r²SCAN predicts that vacancy-assisted Au migration in zirconium disilicide (ZrSi2) (Cmcm) (on Zr's site, paired with a vacancy of Zr, axes c < a < b) (remark: this method missed its lab check) has a diffusion activation energy at constant vacancy concentration of 3.42 eV.